First-principles data

[r2SCAN+SOC] orthorhombic Sr2Cu4GeAs3 (C222), strontium-site hafnium (HfSr), 1 of 6 replaced: electronic density of states near the Fermi level (within about 0.4 eV) = 0.220 states/eV per atom
[r2SCAN] orthorhombic CoNi4Ag3 (Cmmm): enthalpy of formation = 0.3 eV per atom
[rVV10] monoclinic Ca2CdI6 (C2/m): enthalpy of formation = -1.6 eV per atom
[LDA] Ta2Si (I4/mcm), V substituting for Si, 1 in 8: electronic density of states near the Fermi level (within about 0.4 eV) = 0.709 states/eV per atom